Calculated properties

formula & symmetry & case & method & result \\
\hline
A15 GaV3 & - & - & r2SCAN meta-GGA & wavenumber of the lowest-lying optical phonon at the Brillouin zone centre (negative if imaginary) 98.94 1/cm \\
rhombohedral Al2GaSc2N5 & R3m & using the Sc2InAl2N5 cell parameters & r2SCAN meta-GGA & wavenumber of the lowest-lying optical phonon at the Brillouin zone centre (negative if imaginary) 84.13 1/cm; one-third of the trace of the high-frequency dielectric tensor 7.478; long-wavelength refractive index n_∞ averaged over polarisation directions 2.735 \\
Ga2AlN2Sb & P3m1 & - & MACE-MPA-0 (machine-learned potential) & wavenumber of the lowest-lying optical phonon at the Brillouin zone centre (negative if imaginary) 40.87 1/cm \\
monoclinic Hf3TeS2H3Br3 & Cm & - & r²SCAN+D3(BJ) & average volume per atom 19.1 Å^3/atom \\
NbIrGe & P-6m2 & - & rSCAN & enthalpy of formation -0.59 eV per atom \\
orthorhombic AlGaBSb3 & C2221 & - & HSE06 hybrid DFT & calculated bandgap 1.08 eV \\
tetragonal YCaSb & P4/nmm & - & DFT (PBEsol) & wavenumber of the lowest-lying optical phonon at the Brillouin zone centre (negative if imaginary) 46.43 1/cm \\
tetragonal ZnCd2Mg2S5 & I-4m2 & - & HSE06 hybrid DFT & calculated bandgap 3.02 eV \\
triclinic Cr2MnSe4 & P-1 & (001) biaxial strain, ε = -3% & PBEsol+SOC & largest on-site spin moment 3.788 μ_B; maximum on-site orbital magnetic moment (absolute value) 0.021 μ_B \\
monoclinic BiAl2AsTe4 & P2/m & - & AM05 & density of electronic states g(E) within roughly 0.2 eV on either side of the Fermi level 0.478 states/eV per atom \\
monoclinic La2Ba2O5 & C2/m & - & r2SCAN meta-GGA & hole eff. mass (directional harmonic avg.) 1.285 m0; Hill-averaged shear modulus G_H 33.14 GPa; Hill Young's modulus E_H 88.88 GPa; Poisson's ratio (Voigt–Reuss–Hill average) 0.341; longitudinal sound velocity v_l (polycrystalline) 4.814 km/s \\
monoclinic YInSc4N6 & C2/m & - & DFT (PBEsol) & bulk elastic modulus 196 GPa \\